Simulation summary

Crystal & Symmetry & System & Theory & Result \\
\hline
Cu$_{4}$SnP$_{10}$ & R3m, no. 160 & (01$\bar{1}$2) face, half a plane of CuP$_{2}$ termination above Cu$_{2}$P$_{2}$ & r2SCAN & work function 5.17 eV \\
beta-silicon nitride & - & Bi$_\text{Si}$ center & r²SCAN with HSE06 band edges & transition level above valence band (+1/0) 1.86 eV; transition level below conduction band (+1/0) 3.91 eV; transition level above valence band (0/-1) 1.91 eV; transition level below conduction band (0/-1) 3.86 eV; transition level above valence band (-1/-2) 4.84 eV; transition level below conduction band (-1/-2) 0.93 eV \\